Nb (Im-3m, cubic), H-N interstitial pair, 108-site supercell, pair separation 4.08 Å, 1 common host neighbor, H coordinated by 4 Nb and N by 6 Nb by DFT-r2SCAN -> change in the relaxation volume on pairing -0.2 Å³, largest displacement of a host atom 0.39 Å, Bader charge of H -0.69 e, shortest H-Nb distance 1.92 Å, Bader charge of N -1.72 e, shortest N-Nb distance 2.04 Å
Ru (P63/mmc), F-N pair (F off-centre on a vacant Ru site and interstitial N), 96-site supercell, 3.54 Å apart, sharing no host neighbours, F beside 3 Ru, N beside 6 Ru by DFT-r2SCAN -> change in the relaxation volume on pairing -0.5 Å³, largest displacement of a host atom 0.17 Å, Bader charge of F -0.68 e, shortest F-Ru distance 2.16 Å, displacement of F off the lattice site 0.71 Å, Bader charge of N -1.10 e
Rh (Fm-3m, cubic), Ti_Rh-H_i pair, 108-site cell, d_pair = 4.27 Å, 1 host neighbor in common, CN(H–Rh) = 6 by DFT-r2SCAN -> change in the relaxation volume on pairing -0.1 Å³, largest displacement of a host atom 0.06 Å, Bader charge of Ti 1.53 e, shortest Ti-Rh distance 2.66 Å, displacement of Ti off the lattice site 0.01 Å, Bader charge of H -0.08 e
NiSi (Pnma, orthorhombic), defect pair of interstitial hydrogen and off-center carbon substituting for nickel, MnP structure type, 96 lattice sites, pair separation 3.95 Å, no common host nearest neighbours, C with 4 Si and 1 Ni nearest neighbours, H with 3 Ni and 1 Si by DFT-r2SCAN -> change in the relaxation volume on pairing 0.1 Å³, largest displacement of a host atom 0.58 Å, Bader charge of C -2.60 e, shortest C-Si distance 1.88 Å, displacement of C off the lattice site 0.94 Å, Bader charge of H -0.22 e
Mo (Im-3m, cubic), C-N interstitial pair, supercell: 108 sites, separation: 3.11 Å, shared host neighbors: 2, Mo neighbors: 6 for C, 6 for N by DFT-r2SCAN -> change in the relaxation volume on pairing -0.4 Å³, largest displacement of a host atom 0.39 Å, Bader charge of C -1.49 e, shortest C-Mo distance 1.97 Å, Bader charge of N -1.51 e, shortest N-Mo distance 1.95 Å
Cu (Fm-3m, cubic), Ta–Ta solute pair (both atoms on Cu lattice sites), separated by 2.68 Å, their lattice sites by 2.53 Å, 4 host atoms adjacent to both, 108-site supercell by DFT-r2SCAN -> change in the relaxation volume on pairing 0.8 Å³, largest displacement of a host atom 0.11 Å, Bader charge of Ta 1.00 e, shortest Ta-Cu distance 2.56 Å, displacement of Ta off the lattice site 0.07 Å